DFT results

Q: What does DFT (r2SCAN) give for ZrSnSiGeO8 (Pmmm)?
A: The mean distance from Zr to its 6 nearest neighbours is 2.058 Å.

Q: What does DFT (PBEsol) give for monoclinic Li2ZrO3 (C2/c)?
A: The mean distance from Zr to its 6 nearest neighbours is 2.094 Å.